Computed values

La2KRbS4 in C2/m by GGA-PBE => average distance from the La site to its 6 nearest neighbors 2.920 Å